First-principles data

r2SCAN+U predicts that Ti<sub>4</sub>O<sub>5</sub> in I4/m, No. 87 has a bulk modulus B<sub>0</sub> of 180 GPa.
r2SCAN gives Nb8Si11As5 in P4mm a bulk modulus B<sub>0</sub> of 165 GPa.
r2SCAN+U predicts that Al<sub>3</sub>TaMo<sub>4</sub>O<sub>20</sub> in P-1, No. 2 has a bulk modulus B<sub>0</sub> of 45 GPa.
r2SCAN predicts that AgMg<sub>2</sub>GaSe<sub>4</sub> in Pmn2<sub>1</sub>, No. 31 has a bulk modulus B<sub>0</sub> of 52 GPa.
r2SCAN predicts that Ba3Pb2O7 in P42/mnm has a bulk modulus B<sub>0</sub> of 103 GPa.
PBEsol gives Ba3Pd2 in P63/mmc a bulk modulus B<sub>0</sub> of 29 GPa.
r2SCAN+rVV10 predicts that KNdS<sub>2</sub> in R-3m, No. 166 has a bulk modulus B<sub>0</sub> of 45 GPa.
r2SCAN+rVV10 gives Al3AsS3 in Pmm2 a bulk modulus B<sub>0</sub> of 47 GPa.
r2SCAN+rVV10 gives ScTaO<sub>4</sub> (scandium orthotantalate) in P2<sub>1</sub>/c, No. 14 a bulk modulus B<sub>0</sub> of 217 GPa.
r2SCAN predicts that Li<sub>8</sub>Sr<sub>3</sub>Ca<sub>3</sub>Si<sub>4</sub>N<sub>12</sub> in P1, No. 1 has a bulk modulus B<sub>0</sub> of 78 GPa.
r2SCAN predicts that ilmenite NiTiO3 in R-3 has a bulk modulus B<sub>0</sub> of 202 GPa.
r2SCAN predicts that AcRhSi<sub>3</sub> in C2/m, No. 12 has a bulk modulus B<sub>0</sub> of 112 GPa.
r2SCAN predicts that Hg<sub>4</sub>Hf<sub>5</sub>N<sub>4</sub> in P-6m2, No. 187 has a bulk modulus B<sub>0</sub> of 127 GPa.
r2SCAN+rVV10 predicts that Na<sub>2</sub>Zn<sub>7</sub>Sn<sub>2</sub>As<sub>8</sub> in P-4m2, No. 115 has a bulk modulus B<sub>0</sub> of 59 GPa.
r2SCAN predicts that Zn<sub>5</sub>I<sub>2</sub>O<sub>12</sub> (zinc orthoperiodate) in R-3, No. 148 has a bulk modulus B<sub>0</sub> of 139 GPa.
r2SCAN+rVV10 predicts that NaSmS<sub>2</sub> in R-3m, No. 166 has a bulk modulus B<sub>0</sub> of 49 GPa.